Calculated properties

crystal, system, method, remark, "Al-O distance of the bond formed in the reaction, in the product geometry [Å]"
methyl-functionalized amorphous SiO2 (model of SiOCH) with 2.8 Si-CH3/nm² and 1.4 OH/nm², "reaction O-H* + AlCl3 → O-AlCl2* + HCl, 1.45 nm² cell", r²SCAN+rVV10, one patch of a glass that a learned potential made; the slab may have a lower form, 1.67